Within r²SCAN, Zr3N2 (R-3c, No. 167) is found to have a formation energy from the elements of -1.58 eV atom⁻¹.

Within r2SCAN+rVV10 with HSE06 band edges, the TmAu (110)/As2Se3 (010) interface, fit 2 (remark: this method failed a lab check: a barrier's change between two metals on one substrate; 4f levels left out) is found to have a Φ_Bn of 1.06 eV and a Φ_Bp of 0.908 eV.

AlP (110) deposited on Ba3Nb2O8 (0001) was studied in r2SCAN+rVV10 with HSE06 band edges, where its VBM of AlP relative to Ba3Nb2O8 equals -0.0672 eV and its CBM of AlP relative to Ba3Nb2O8 equals -3.99 eV.

CaWO4 (101) deposited on Ba3Nb2O8 (01-12) was studied in r2SCAN+rVV10 with HSE06 band edges, where its VBM of CaWO4 relative to Ba3Nb2O8 equals -0.0254 eV and its CBM of CaWO4 relative to Ba3Nb2O8 equals -0.634 eV.

Within r2SCAN+rVV10, Fm-3m Ag(100) on Pnma CuSbS2(001) (remark: this method failed a lab check: work of separation) is found to have a separation work of 1.00 J/m2.

Ca2Ge (011) deposited on Xe (110) was studied in r2SCAN+rVV10 with HSE06 band edges, where its VBM of Ca2Ge relative to Xe equals 5.93 eV and its CBM of Ca2Ge relative to Xe equals -0.343 eV.

Cr (110)/Al2SiO5 (101) (andalusite structure) was studied in r2SCAN+rVV10 (remark: this method failed a lab check: a work of adhesion's change between two substrates), where its ideal work of separation (W_sep) equals 1.51 J/m2, its metal–substrate work of adhesion W_a (not exceeding 2σ_metal) equals 1.51 J/m2 and its contact angle (CA) equals 121 °.

P21/m Ta2Se3(10-1) on P-6m2 TaN(11-20), fit 3 was studied in r2SCAN+rVV10, where its separation work equals 1.37 J/m2, its shortest nearest-neighbour distance across the interface equals 2.63 Å and its ΔΦ (Ta2Se3 relative to TaN) equals -0.146 eV.

LiPb (11-20) grown on SrIn2P2 (0001) was studied in r2SCAN+rVV10, where its shortest nearest-neighbour distance across the interface equals 2.91 Å and its interfacial dipole equals -0.706 eV.

Within r2SCAN+rVV10, Al (111) grown on Cs2O (0001) (remark: this method failed a lab check: work of separation) is found to have a separation work of 0.423 J/m2.

Within r2SCAN+rVV10, 1L-WSTe/1L-WSeTe is found to have an interlayer binding energy per unit area of 18.0 meV/Å^2, an interlayer separation of 3.98 Å and an interfacial dipole of -0.0109 eV.

Cs2PtC2 (10-10) deposited on ZnTe (100) was studied in r2SCAN+rVV10 with HSE06 band edges, where its VBM of Cs2PtC2 relative to ZnTe equals 1.93 eV and its CBM of Cs2PtC2 relative to ZnTe equals 1.41 eV.

Within r2SCAN+rVV10, Nb2AlC (0001) grown on Cs2PbCl6 (111) (remark: this method failed a lab check: work of separation) is found to have a separation work of 2.68 J/m2.

Within r2SCAN+rVV10 with HSE06 band edges, Sr3P2O8 (0001) deposited on BeO (0001)A is found to have a VBM of Sr3P2O8 relative to BeO of -1.19 eV and a CBM of Sr3P2O8 relative to BeO of -3.25 eV.

Within r2SCAN+rVV10, Ni3RuSi2 (Pmc21, No. 26) is found to have a DFT (r2SCAN+rVV10) work of adhesion to the ruthenium (0001) surface of 4.88 J/m2 and a ratio of work of adhesion to work of cohesion for the interface with Ru(0001) (DFT, r2SCAN+rVV10) of 0.757.

cubic CdSe (110) deposited on MgF2 (101), fit 2 was studied in r2SCAN+rVV10 with HSE06 band edges, where its VBM of CdSe relative to MgF2 equals 4.53 eV and its CBM of CdSe relative to MgF2 equals -3.71 eV.

the Pd3Sn (111)/WSe2 (0001) interface was studied in r2SCAN+rVV10 with HSE06 band edges (remark: this method failed a lab check: a barrier's change between two metals on one substrate), where its Φ_Bn equals 0.524 eV and its Φ_Bp equals 0.891 eV.

Within r2SCAN+rVV10, Fd-3m Ge(111) on R3m InSe(0001) is found to have a separation work of 0.565 J/m2, a shortest nearest-neighbour distance across the interface of 3.40 Å and an interfacial dipole of 0.0241 eV.

Within r2SCAN+rVV10 with HSE06 band edges, the NbIr3 (100)/Cu2ZnGeSe4 (001) interface (remark: this method failed a lab check: a barrier's change between two metals on one substrate) is found to have a Φ_Bn of 0.378 eV and a Φ_Bp of 0.418 eV.

Within r2SCAN+rVV10, Pnma NiGe(001) on 4H SiC(11-20) (remark: this method failed a lab check: work of separation) is found to have a separation work of 2.50 J/m2.

P-6m2 WN(0001) on Fm-3m Au(111), fit 2 was studied in r2SCAN+rVV10, where its separation work equals 3.78 J/m2, its shortest nearest-neighbour distance across the interface equals 2.65 Å and its ΔΦ (WN relative to Au) equals -0.0196 eV.

KLaTe2 (10-14) grown on SnO2 (100) was studied in r2SCAN+rVV10, where its separation work equals 1.02 J/m2, its shortest nearest-neighbour distance across the interface equals 2.35 Å and its interfacial dipole equals -1.38 eV.

V (110)/ZnAl2O4 (001) (spinel structure) was studied in r2SCAN+rVV10, where its interface spacing equals 1.43 Å.

a Sc (0001) contact to 1L MoSSe (S side down) was studied in r2SCAN+rVV10 (remark: the sheet didn't stay whole), where its W_ad (unrelaxed) equals 3.09 J/m2, its interface distance d equals 1.75 Å, its contact work function equals 3.85 eV and its sheet-induced vacuum level shift equals 0.390 eV.

Within r2SCAN+rVV10 with HSE06 band edges, the Ru (10-10)/NaNO3 (10-14) interface (remark: this method failed a lab check: a barrier's change between two metals on one substrate) is found to have a Φ_Bn of 0.884 eV and a Φ_Bp of 4.25 eV.

Within r2SCAN+rVV10 with HSE06 band edges, the NbAu2 (11-20)/SrWO4 (001) interface (remark: this method failed a lab check: a barrier's change between two metals on one substrate) is found to have a Φ_Bn of 1.78 eV and a Φ_Bp of 4.17 eV.

P-3m1 La2O3(0001) on R-3m RbErS2(0001) was studied in r2SCAN+rVV10 with HSE06 band edges (remark: 4f levels left out), where its VBM of La2O3 relative to RbErS2 equals -3.86 eV and its CBM of La2O3 relative to RbErS2 equals -1.75 eV.

F-43m CdS(110) on I41/amd ScVO4(101) was studied in r2SCAN+rVV10, where its separation work equals 0.519 J/m2, its shortest nearest-neighbour distance across the interface equals 2.31 Å and its interfacial dipole equals 1.06 eV.

Cu2ZnGeS4 (001) deposited on SrMoO4 (001) was studied in r2SCAN+rVV10 with HSE06 band edges, where its VBM of Cu2ZnGeS4 relative to SrMoO4 equals 3.38 eV and its CBM of Cu2ZnGeS4 relative to SrMoO4 equals -0.141 eV.

Within r2SCAN+rVV10, bilayer Nb3GeTe6 is found to have an out-of-plane interlayer stiffness of 61.7 GPa/nm, an in-plane interlayer spring constant per unit area (k_∥) of 16.9 GPa/nm and a van der Waals gap (nucleus to nucleus) of 3.31 Å.

TiN (100) grown on MoSe2 (0001) was studied in r2SCAN+rVV10, where its shortest nearest-neighbour distance across the interface equals 2.89 Å and its interfacial dipole equals -1.55 eV.

a Zn (0001) contact to 1L BiOI was studied in r2SCAN+rVV10 with HSE06 band edges (remark: this method failed a lab check: a barrier's change between two contacts, against spectra), where its Φ_Bn equals -0.305 eV and its Φ_Bp equals 2.36 eV.